Relaxed structures from a DFT study of P on C's site at the Si core of the Lomer edge dislocation in SiC (F-43m)

They can include metastable forms and reference structures, such as a clean host or a free molecule. Learned potentials proposed many of the starting structures, and made any amorphous part.

The defect in the dipole's cell (C279PSi280, net moment 1 μB), relaxed in r2SCAN:
560
Lattice="15.3561 -15.482 -1.5404 15.3562 15.482 1.5401 0 0 12.3218" pbc="T T T"
Si 15.305 -13.822 0
C 13.912 -12.651 0
C 16.961 -12.726 0
Si 15.746 -9.395 0.001
Si 18.825 -9.438 0.003
Si 12.737 -9.318 0
Si 9.728 -9.206 0
C 14.276 -8.264 0.001
C 17.313 -8.304 0.001
C 20.426 -8.343 0.005
C 8.187 -8.193 0
C 11.27 -8.206 0
Si 6.649 -5.162 0
Si 9.727 -5.161 0
Si 12.739 -5.072 0.001
Si 15.74 -4.992 0.001
Si 18.825 -4.948 0.001
Si 21.967 -4.878 0.001
Si 25.118 -4.877 0.001
C 8.188 -4.174 0
C 5.177 -4.058 0
C 11.199 -4.058 0
C 14.173 -3.912 0.002
C 17.221 -3.863 0.001
C 20.343 -3.791 0
C 26.744 -3.79 0
C 23.543 -3.691 0
Si 7.028 -1.041 0.002
Si 9.349 -1.04 0.002
Si 4.134 -0.707 0.014
Si 12.245 -0.707 0.014
Si 1.104 -0.591 0.002
Si 15.273 -0.591 0.002
Si 18.365 -0.519 0.001
Si 28.722 -0.518 0
Si 21.553 -0.366 0
Si 25.532 -0.365 0
C 15.062 -14.907 1.541
Si 14.071 -11.563 1.541
Si 17.119 -11.631 1.541
C 18.757 -10.56 1.541
C 15.662 -10.489 1.541
C 12.676 -10.373 1.54
Si 8.188 -7.182 1.541
Si 11.273 -7.186 1.541
Si 14.289 -7.195 1.541
Si 17.327 -7.191 1.541
Si 20.432 -7.193 1.544
Si 23.543 -7.196 1.544
C 6.641 -6.174 1.541
C 9.734 -6.175 1.541
C 12.778 -6.118 1.541
C 15.791 -6.084 1.541
C 18.867 -6.073 1.542
C 21.988 -6.032 1.542
Si 8.189 -3.175 1.542
Si 5.247 -3.02 1.542
Si 11.13 -3.019 1.542
Si 14.056 -2.832 1.545
Si 17.105 -2.761 1.541
Si 20.259 -2.665 1.541
Si 26.826 -2.665 1.54
Si 23.541 -2.534 1.541
C 6.771 -2.048 1.541
C 9.606 -2.048 1.541
C 3.914 -1.774 1.549
C 12.463 -1.774 1.549
C 15.476 -1.676 1.542
C 18.567 -1.614 1.541
C 28.522 -1.612 1.54
C 21.775 -1.48 1.541
C 25.313 -1.479 1.54
Si 6.203 1.431 1.548
Si 10.179 1.429 1.548
Si 3.03 1.591 1.542
Si 13.348 1.59 1.541
Si 16.426 1.657 1.54
Si 19.441 1.757 1.54
Si 27.644 1.758 1.54
Si 22.254 2.085 1.541
Si 24.831 2.086 1.54
C 4.766 2.655 1.542
C 11.611 2.657 1.541
C 14.77 2.758 1.54
C 17.818 2.83 1.54
C 20.701 3.049 1.541
C 26.384 3.05 1.54
C 23.543 3.323 1.54
Si 12.906 6.043 1.542
Si 15.984 6.086 1.541
Si 18.993 6.163 1.541
Si 22.002 6.275 1.541
C 8.187 7.119 1.544
C 11.304 7.14 1.545
C 14.418 7.18 1.54
C 17.454 7.219 1.541
C 20.46 7.276 1.541
Si 18.993 10.409 1.541
Si 12.906 10.534 1.541
Si 15.993 10.49 1.541
C 14.511 11.621 1.541
C 17.56 11.571 1.542
C 8.186 2.426 1.578
Si 6.61 5.97 1.558
Si 9.764 5.97 1.558
Si 15.309 -13.821 3.081
C 13.914 -12.652 3.081
C 16.966 -12.726 3.081
Si 15.747 -9.396 3.081
Si 18.827 -9.439 3.081
Si 12.737 -9.318 3.081
Si 9.728 -9.207 3.081
C 14.276 -8.264 3.081
C 17.314 -8.305 3.081
C 20.43 -8.348 3.08
C 8.187 -8.194 3.081
C 11.27 -8.206 3.081
Si 6.649 -5.162 3.081
Si 9.727 -5.161 3.081
Si 12.738 -5.072 3.081
Si 15.738 -4.992 3.082
Si 18.823 -4.947 3.081
Si 21.966 -4.877 3.081
Si 25.118 -4.876 3.08
C 8.188 -4.175 3.081
C 5.177 -4.059 3.082
C 11.198 -4.059 3.081
C 14.171 -3.913 3.083
C 17.22 -3.862 3.081
C 20.341 -3.79 3.081
C 26.745 -3.788 3.081
C 23.543 -3.69 3.081
Si 7.038 -1.038 3.081
Si 9.339 -1.037 3.081
Si 4.167 -0.684 3.083
Si 12.212 -0.683 3.083
Si 1.117 -0.587 3.081
Si 15.261 -0.587 3.081
Si 18.36 -0.518 3.081
Si 28.727 -0.516 3.081
Si 21.551 -0.366 3.081
Si 25.533 -0.365 3.081
C 5.89 0.374 3.083
C 10.488 0.373 3.083
C 2.792 0.511 3.082
C 13.586 0.511 3.081
C 16.671 0.574 3.081
C 19.764 0.673 3.081
C 27.324 0.674 3.081
C 22.725 1.069 3.081
C 24.361 1.07 3.081
Si 8.187 3.587 3.108
Si 4.902 3.767 3.085
Si 11.473 3.768 3.084
Si 14.611 3.851 3.081
Si 17.658 3.917 3.081
Si 20.608 4.099 3.081
Si 26.477 4.101 3.081
Si 23.542 4.288 3.081
C 6.592 4.789 3.085
C 9.782 4.788 3.084
C 12.973 4.924 3.08
C 16.068 4.994 3.08
C 19.054 5.109 3.081
C 22.013 5.27 3.081
C 25.073 5.271 3.081
Si 11.297 8.289 3.084
Si 14.404 8.291 3.081
Si 17.443 8.286 3.081
Si 20.458 8.296 3.081
C 12.864 9.411 3.082
C 15.941 9.399 3.081
C 18.953 9.365 3.081
C 9.743 9.451 3.082
Si 14.627 12.721 3.081
Si 17.677 12.65 3.085
C 16.258 13.807 3.082
C 15.062 -14.907 4.621
Si 14.071 -11.563 4.621
Si 17.119 -11.631 4.62
C 18.757 -10.56 4.621
C 15.662 -10.489 4.621
C 12.676 -10.373 4.621
Si 8.187 -7.183 4.621
Si 11.273 -7.186 4.621
Si 14.289 -7.196 4.621
Si 17.327 -7.191 4.621
Si 20.432 -7.193 4.617
Si 23.543 -7.196 4.617
C 6.641 -6.175 4.621
C 9.734 -6.175 4.621
C 12.778 -6.119 4.621
C 15.791 -6.085 4.621
C 18.867 -6.073 4.62
C 21.988 -6.032 4.62
Si 8.189 -3.173 4.621
Si 5.25 -3.018 4.621
Si 11.128 -3.017 4.621
Si 14.05 -2.827 4.621
Si 17.102 -2.76 4.621
Si 20.258 -2.665 4.621
Si 26.827 -2.665 4.621
Si 23.541 -2.534 4.621
C 6.771 -2.047 4.621
C 9.606 -2.047 4.621
C 3.925 -1.763 4.621
C 12.452 -1.763 4.621
C 15.471 -1.674 4.621
C 18.565 -1.613 4.621
C 28.525 -1.611 4.621
C 21.774 -1.48 4.621
C 25.313 -1.479 4.621
Si 6.23 1.436 4.621
Si 10.151 1.435 4.621
Si 3.042 1.596 4.621
Si 13.335 1.594 4.62
Si 16.421 1.659 4.621
Si 19.439 1.757 4.621
Si 27.646 1.759 4.621
Si 22.253 2.085 4.621
Si 24.831 2.086 4.621
C 8.187 2.409 4.621
C 4.777 2.655 4.621
C 11.6 2.656 4.62
C 14.765 2.758 4.62
C 17.816 2.83 4.62
C 20.7 3.049 4.621
C 26.385 3.049 4.621
C 23.543 3.323 4.621
Si 6.618 5.955 4.621
Si 9.756 5.953 4.62
Si 12.903 6.042 4.62
Si 15.983 6.085 4.62
Si 18.993 6.162 4.621
Si 22.002 6.275 4.621
C 8.187 7.115 4.621
C 11.3 7.135 4.62
C 14.416 7.179 4.62
C 17.454 7.218 4.621
C 20.46 7.276 4.621
Si 18.994 10.409 4.621
Si 12.907 10.536 4.621
Si 15.994 10.49 4.622
C 14.513 11.622 4.621
C 17.561 11.57 4.623
Si 8.187 3.587 6.134
Si 15.304 -13.822 6.161
C 13.912 -12.651 6.161
C 16.961 -12.726 6.161
Si 15.746 -9.395 6.16
Si 18.825 -9.439 6.158
Si 12.736 -9.318 6.161
Si 9.728 -9.207 6.161
C 14.276 -8.264 6.161
C 17.313 -8.305 6.161
C 20.426 -8.343 6.156
C 8.187 -8.194 6.161
C 11.269 -8.206 6.161
Si 6.649 -5.162 6.161
Si 9.727 -5.161 6.161
Si 12.738 -5.072 6.161
Si 15.739 -4.992 6.16
Si 18.824 -4.948 6.161
Si 21.966 -4.878 6.16
Si 25.118 -4.877 6.16
C 8.188 -4.175 6.16
C 5.177 -4.059 6.16
C 11.198 -4.059 6.16
C 14.172 -3.913 6.159
C 17.22 -3.863 6.161
C 20.342 -3.791 6.161
C 26.745 -3.789 6.161
C 23.543 -3.691 6.161
Si 7.038 -1.038 6.16
Si 9.339 -1.037 6.16
Si 4.167 -0.684 6.159
Si 12.212 -0.683 6.159
Si 1.117 -0.587 6.161
Si 15.261 -0.587 6.161
Si 18.361 -0.518 6.161
Si 28.726 -0.516 6.161
Si 21.551 -0.366 6.161
Si 25.533 -0.365 6.161
C 5.89 0.373 6.159
C 10.487 0.374 6.158
C 2.792 0.511 6.161
C 13.585 0.511 6.16
C 16.671 0.574 6.161
C 19.764 0.673 6.161
C 27.324 0.674 6.161
C 22.725 1.069 6.161
C 24.361 1.07 6.161
Si 4.902 3.766 6.157
Si 11.473 3.768 6.157
Si 14.611 3.851 6.16
Si 17.658 3.917 6.161
Si 20.608 4.099 6.161
Si 26.477 4.101 6.161
Si 23.542 4.288 6.161
C 6.592 4.789 6.157
C 9.782 4.788 6.157
C 12.973 4.924 6.16
C 16.068 4.994 6.161
C 19.054 5.109 6.161
C 22.013 5.271 6.161
C 25.073 5.271 6.161
Si 11.297 8.289 6.157
Si 14.404 8.29 6.16
Si 17.443 8.286 6.161
Si 20.458 8.295 6.161
C 12.864 9.411 6.16
C 15.941 9.398 6.161
C 18.953 9.364 6.161
C 9.743 9.451 6.16
Si 14.629 12.722 6.161
Si 17.684 12.656 6.161
C 16.262 13.809 6.161
C 15.053 -14.909 7.701
Si 14.068 -11.563 7.701
Si 17.112 -11.631 7.7
C 18.754 -10.558 7.701
C 15.66 -10.488 7.701
C 12.675 -10.372 7.701
Si 8.188 -7.182 7.701
Si 11.273 -7.186 7.701
Si 14.289 -7.195 7.701
Si 17.327 -7.192 7.701
Si 20.434 -7.195 7.7
Si 23.543 -7.197 7.698
C 6.641 -6.174 7.701
C 9.734 -6.175 7.701
C 12.778 -6.118 7.701
C 15.791 -6.085 7.701
C 18.868 -6.075 7.701
C 21.988 -6.034 7.701
Si 8.189 -3.175 7.7
Si 5.247 -3.02 7.7
Si 11.13 -3.019 7.7
Si 14.056 -2.832 7.697
Si 17.105 -2.762 7.701
Si 20.259 -2.666 7.701
Si 26.826 -2.666 7.701
Si 23.541 -2.534 7.701
C 6.771 -2.049 7.701
C 9.606 -2.048 7.701
C 3.914 -1.773 7.692
C 12.463 -1.773 7.693
C 15.476 -1.677 7.7
C 18.567 -1.614 7.701
C 28.522 -1.612 7.701
C 21.775 -1.48 7.701
C 25.312 -1.479 7.701
Si 6.204 1.431 7.694
Si 10.179 1.429 7.694
Si 3.03 1.592 7.7
Si 13.347 1.59 7.7
Si 16.426 1.658 7.701
Si 19.441 1.757 7.701
Si 27.644 1.758 7.701
Si 22.254 2.085 7.702
Si 24.831 2.086 7.701
C 8.185 2.425 7.663
C 4.766 2.655 7.7
C 11.61 2.657 7.699
C 14.77 2.758 7.701
C 17.818 2.83 7.701
C 20.701 3.049 7.702
C 26.384 3.05 7.701
C 23.543 3.323 7.702
Si 6.61 5.97 7.684
Si 9.764 5.97 7.683
Si 12.906 6.043 7.698
Si 15.984 6.085 7.7
Si 18.993 6.163 7.701
Si 22.002 6.275 7.701
C 8.187 7.119 7.697
C 11.304 7.14 7.696
C 14.417 7.179 7.7
C 17.454 7.219 7.701
C 20.461 7.276 7.701
Si 18.994 10.409 7.701
Si 12.906 10.534 7.7
Si 15.993 10.49 7.7
C 14.512 11.621 7.701
C 17.561 11.57 7.699
Si 8.187 3.712 9.079
Si 15.293 -13.824 9.241
C 13.905 -12.651 9.242
C 16.941 -12.724 9.241
Si 15.746 -9.395 9.242
Si 18.826 -9.439 9.242
Si 12.736 -9.318 9.242
Si 9.728 -9.206 9.242
C 20.431 -8.35 9.241
C 14.276 -8.264 9.242
C 17.314 -8.305 9.242
C 8.187 -8.193 9.242
C 11.269 -8.206 9.242
Si 6.649 -5.162 9.242
Si 9.727 -5.161 9.242
Si 12.739 -5.072 9.241
Si 15.74 -4.992 9.241
Si 18.825 -4.949 9.242
Si 21.967 -4.879 9.241
Si 25.118 -4.878 9.241
C 8.188 -4.175 9.242
C 5.177 -4.058 9.242
C 11.199 -4.058 9.241
C 14.173 -3.912 9.24
C 17.222 -3.863 9.241
C 20.343 -3.792 9.241
C 26.744 -3.79 9.241
C 23.543 -3.692 9.241
Si 7.028 -1.041 9.24
Si 9.349 -1.04 9.24
Si 4.134 -0.707 9.228
Si 12.245 -0.707 9.229
Si 1.104 -0.591 9.24
Si 15.273 -0.591 9.24
Si 18.365 -0.519 9.242
Si 28.722 -0.518 9.241
Si 21.552 -0.366 9.242
Si 25.532 -0.365 9.241
C 5.828 0.334 9.218
C 10.549 0.334 9.218
C 2.772 0.504 9.239
C 13.606 0.504 9.238
C 16.68 0.572 9.241
C 19.768 0.672 9.241
C 27.32 0.674 9.241
C 22.725 1.069 9.242
C 24.361 1.07 9.242
Si 4.888 3.763 9.232
Si 11.487 3.764 9.232
Si 14.618 3.851 9.24
Si 17.661 3.917 9.241
Si 20.609 4.1 9.242
Si 26.476 4.101 9.241
Si 23.542 4.288 9.242
C 6.58 4.81 9.226
C 9.794 4.809 9.225
C 12.976 4.925 9.24
C 16.07 4.995 9.241
C 19.055 5.11 9.242
C 22.013 5.271 9.242
C 25.072 5.271 9.242
Si 11.295 8.287 9.24
Si 14.404 8.29 9.241
Si 17.442 8.286 9.241
Si 20.458 8.296 9.242
C 9.742 9.449 9.241
C 12.863 9.409 9.241
C 15.941 9.399 9.241
C 18.953 9.364 9.241
Si 14.626 12.721 9.24
Si 17.677 12.65 9.237
C 16.257 13.806 9.24
C 15.053 -14.909 10.782
Si 14.068 -11.563 10.782
Si 17.113 -11.631 10.783
C 18.754 -10.558 10.783
C 15.66 -10.488 10.782
C 12.675 -10.372 10.782
Si 8.188 -7.182 10.782
Si 11.273 -7.186 10.782
Si 14.289 -7.195 10.782
Si 17.327 -7.192 10.782
Si 20.434 -7.195 10.783
Si 23.543 -7.197 10.784
C 6.64 -6.174 10.782
C 9.734 -6.174 10.782
C 12.779 -6.118 10.782
C 15.791 -6.084 10.782
C 18.869 -6.075 10.782
C 21.989 -6.034 10.782
Si 8.189 -3.175 10.782
Si 5.246 -3.019 10.782
Si 11.132 -3.019 10.782
Si 14.058 -2.833 10.782
Si 17.107 -2.762 10.782
Si 20.26 -2.666 10.782
Si 26.825 -2.666 10.781
Si 23.541 -2.534 10.782
C 6.771 -2.046 10.782
C 9.605 -2.046 10.782
C 3.913 -1.771 10.782
C 12.464 -1.772 10.782
C 15.479 -1.677 10.782
C 18.569 -1.615 10.782
C 28.52 -1.613 10.781
C 21.776 -1.48 10.782
C 25.312 -1.479 10.782
Si 5.987 1.317 10.782
Si 10.393 1.316 10.782
Si 2.989 1.583 10.782
Si 13.388 1.581 10.781
Si 16.438 1.656 10.782
Si 19.444 1.756 10.782
Si 27.64 1.758 10.782
Si 22.254 2.085 10.782
Si 24.83 2.086 10.782
P 8.188 2.257 10.781
C 4.714 2.656 10.782
C 11.662 2.658 10.781
C 14.79 2.759 10.781
C 17.825 2.831 10.781
C 20.703 3.049 10.782
C 26.382 3.05 10.782
C 23.543 3.323 10.782
Si 6.621 5.964 10.782
Si 9.753 5.962 10.781
Si 12.904 6.042 10.781
Si 15.984 6.086 10.781
Si 18.993 6.163 10.782
Si 22.002 6.275 10.782
C 8.187 7.117 10.781
C 11.299 7.133 10.781
C 14.417 7.179 10.781
C 17.454 7.219 10.782
C 20.46 7.276 10.782
Si 18.993 10.409 10.782
Si 12.905 10.534 10.781
Si 15.993 10.49 10.781
C 14.511 11.62 10.781
C 17.56 11.571 10.78
C 5.828 0.334 12.346
C 10.55 0.334 12.345
C 2.772 0.504 12.324
C 13.606 0.503 12.324
C 16.68 0.572 12.322
C 19.768 0.672 12.322
C 27.32 0.674 12.322
C 22.725 1.069 12.322
C 24.361 1.07 12.322
Si 4.888 3.763 12.331
Si 11.487 3.764 12.33
Si 14.618 3.851 12.323
Si 17.661 3.917 12.322
Si 20.609 4.1 12.322
Si 26.476 4.101 12.322
Si 23.542 4.288 12.322
C 6.58 4.809 12.337
C 9.794 4.81 12.337
C 12.976 4.925 12.322
C 16.071 4.995 12.322
C 19.055 5.11 12.322
C 22.013 5.271 12.322
C 25.072 5.271 12.322
Si 11.295 8.287 12.323
Si 14.404 8.29 12.322
Si 17.442 8.286 12.322
Si 20.458 8.296 12.322
C 9.742 9.449 12.322
C 12.862 9.409 12.322
C 15.941 9.399 12.322
C 18.952 9.365 12.322
Si 17.676 12.65 12.322
Si 14.625 12.72 12.322
C 16.255 13.806 12.322
Si 8.188 3.712 12.484
